First-principles data

ZrO₂ (polar orthorhombic Pca2₁) doped with Er on 6.25% of the cation sublattice and charge-balanced by vacancies on 1.56% of O sites, (111) layer under equibiaxial strain of -2%, one Zr₃₀Er₂O₆₃ special quasi-random cell, domain-wall-free switching through Pbcm with oxygen displaced across the cation layers
functional: HSE06 on r²SCAN+rVV10 geometries
remark: not checked against measurements
polarization switching barrier: 152.8 meV per formula unit

Hf₀.₅Zr₀.₅O₂ (polar orthorhombic Pca2₁) doped with Al on 6.25% of the cation sublattice and charge-balanced by vacancies on 1.56% of O sites, (001) layer, +1% biaxial strain, one quasi-random Hf₁₅Zr₁₅Al₂O₆₃ structure, lowest polarization-inversion path found with no constraint on the path, 32 formula units
functional: HSE06 on r²SCAN+rVV10 geometries
remark: not checked against measurements; the path passes a structure below both polar states
polarization switching barrier: 8.6 meV per formula unit

wurtzite AlN with In on 8.33% of the cation sites and La on 8.33% of the cation sites, stress-free, one quasi-random Al40In4La4N48 cell, lowest unconstrained path found for polarization reversal in 48 formula units
functional: DFT-PBEsol
remark: not checked against measurements
polarization switching barrier: 70.7 meV per formula unit

Hf₀.₅Zr₀.₅O₂, polar orthorhombic Pca21 structure, O sublattice 1.56% vacant with no charge compensation, (001)-oriented film at 0% epitaxial strain, biaxial, one Hf₁₆Zr₁₆O₆₃ special quasirandom structure, uniform switching in which polar layers become spacers and vice versa
functional: DFT (LDA)
remark: not checked against measurements
polarization switching barrier: 60.2 meV per formula unit
total energy change on polarization reversal with the dopant configuration frozen: 7.0 meV per formula unit
half the switched polarization along c: 57.2 μC/cm²